First-principles data

Y5Cu4Ga [P4/mmm] was studied in PBEsol, where its average DOS within approximately ±0.4 eV of the Fermi level equals 0.738 states/eV per atom.
Within HISS, the (1 0 0) surface plane of Y3Pd2 [P4/mbm] (7.7 Å thick film) is found to have a calculated electronic band gap of 0.0 eV.
N_O (next to 2 Sb and 1 Sc) in ScSbO4 [C2/c] (1 out of 16) was studied in MACE-MPA-0 (machine-learned potential), where its substitution energy E_sub equals 4.7 eV.
Within vdW-DF3-opt1, the (11-20) surface of TaCu2 [P6/mmm] (10.5 Å film) (remark: doubtful: it includes the strain energy of another functional's geometry) is found to have a γ_surf of 2.6 J/m2.
Within r2SCAN, Ca2Rh3Ni [R-3m] is found to have an average DOS within approximately ±0.4 eV of the Fermi level of 0.849 states/eV per atom.
VAu [P21/m] was studied in PET-OMat-S (machine-learned potential), where its ΔHf equals 0.0 eV atom⁻¹.
Within HSE06, a neutral Ag-on-W antisite (4-fold site) in YAgW2O8 [C2/m] (24-atom cell) is found to have a calculated maximum gap around the Fermi energy of 2.012 eV, a calculated energy separation between the highest filled and lowest empty states of 0.346 eV, a net spin magnetisation per cell of 1 μ_B and a max. atomic spin moment ms of 0.264 μ_B.
Mg2La3In4 [C2/m] was studied in PET-OMAD-S (machine-learned potential), where its volume per atom equals 27 Å3/atom.
Within r2SCAN+SOC, the (010) surface of CaIr2B2 [Fddd] (9.2 Å film) is found to have an average DOS within approximately ±0.2 eV of the Fermi level of 0.381 states/eV per atom.
Ga_Zn (3-fold site) in Ca3RhZn3 [P-1] (1 out of 12) was studied in r2SCAN, where its average DOS within approximately ±0.4 eV of the Fermi level equals 0.570 states/eV per atom.
Within r2SCAN+SOC, Na_W (14-fold site) in A15 W (1 out of 32) is found to have an average DOS within approximately ±0.4 eV of the Fermi level of 0.389 states/eV per atom.
Within HSE06, InAl5N6 [P3m1] is found to have a calculated maximum gap around the Fermi energy of 2.641 eV and a calculated energy separation between the highest filled and lowest empty states of 2.641 eV.
Within DD-r2SCANH, rhombohedral BiAlO3 [R3c] is found to have a calculated maximum gap around the Fermi energy of 4.455 eV and a calculated energy separation between the highest filled and lowest empty states of 4.455 eV.
Within PBEsol, a film with its surfaces parallel to the (100) planes of TaWO4 (t_film ≈ 8 Å, surface ∥ parent {001}_tet) is found to have an average DOS within approximately ±0.2 eV of the Fermi level of 0.375 states/eV per atom.
Within PBEsol, Er2Ru3AuSn2 [P-4m2] is found to have a volume per atom of 18 Å3/atom.
The (110) surface of HfNiGe [F-43m] (8.2 Å film) was studied in HSE03, where its calculated Eg (direct) equals 0.445 eV.